Simulation summary

Formula	Space group	Case	Method	Remark	Result
ZrS$_2$	Pca2$_1$, No. 29	[100] axis strained by +1.5%, remaining dimensions unchanged	GFN1-xTB (tight binding)	-	hole effective mass (harmonic mean over directions) 0.819 m_0; total energy per atom referenced to zero strain 1.538 meV/atom; uniaxial stress (tension positive) 1.507 GPa
ordered Zr$_{1.5}$Ti$_{0.5}$O$_3$S	Pm, No. 6	-	rSCAN	doubtful	hole effective mass (harmonic mean over directions) 0.913 m_0
ZrO2	P42/nmc	on the lattice of SnO2	PBE	doubtful	hole effective mass (harmonic mean over directions) 1.348 m_0
AgAu$_3$O$_2$	R$\bar{3}$m, No. 166	+1.5% biaxial (0001) strain at constant perpendicular cell length	PBEsol	-	hole effective mass (harmonic mean over directions) 0.319 m_0; total energy per atom referenced to zero strain 3.738 meV/atom; average in-plane stress (σ$_{xx}$ + σ$_{yy}$)/2 (tensile > 0) 2.228 GPa
RbNaGeF$_6$	P3m1, No. 156	-	vdW-DF	doubtful	hole effective mass (harmonic mean over directions) 7.369 m_0
LiGaSiO$_4$	C2/m, No. 12	-	LAK	-	hole effective mass (harmonic mean over directions) 1.695 m_0
Rb$_2$S$_3$	Cmc2$_1$, No. 36	+1% biaxial (100) strain at constant perpendicular cell length	PBE	-	hole effective mass (harmonic mean over directions) 3.526 m_0; total energy per atom referenced to zero strain 0.519 meV/atom; average in-plane stress (σ$_{xx}$ + σ$_{yy}$)/2 (tensile > 0) 0.263 GPa
rock-salt LiCl	Fm-3m	at 3 GPa	PBE	-	hole effective mass (harmonic mean over directions) 1.258 m_0
SrMn$_2$O$_4$	C2/c, No. 15	uniaxial strain ∥ [100]: +1%	PBE	doubtful	hole effective mass (harmonic mean over directions) 2.335 m_0
ordered LiTa$_{0.5}$Nb$_{0.5}$O$_3$	R3, No. 146	-	PBE	-	hole effective mass (harmonic mean over directions) 1.918 m_0
ordered Hg$_{0.25}$Mg$_{0.75}$S$_{0.5}$Se$_{0.5}$	Cmm2, No. 35	-	LDA (VWN)	doubtful	hole effective mass (harmonic mean over directions) 0.392 m_0
SnGeSi6O16	C2	-1% biaxial strain in the (010) plane	PBE	-	hole effective mass (harmonic mean over directions) 3.323 m_0
Ga2Al2Sb3As	Pm	-	PBE+D3	doubtful: the gap is so narrow that the bands may be inverted	hole effective mass (harmonic mean over directions) 0.070 m_0
Cs$_4$CdPb$_3$Br$_{12}$	Im$\bar{3}$m, No. 229	+1.2% equibiaxial strain in (001)	PBEsol	doubtful	hole effective mass (harmonic mean over directions) 0.298 m_0
HfNiSi	F-43m	-	r2SCAN	-	hole effective mass (harmonic mean over directions) 0.623 m_0; Hill-averaged shear modulus G$_H$ 98.51 GPa; E$_{VRH}$ 247.1 GPa; elastic stiffness constant C$_{11}$ 299.2 GPa; elastic stiffness constant C$_{12}$ 101.7 GPa
Bi$_2$FeAlO$_6$	R3, No. 146	-	PBEsol	not the ground state; doubtful	hole effective mass (harmonic mean over directions) 3.967 m_0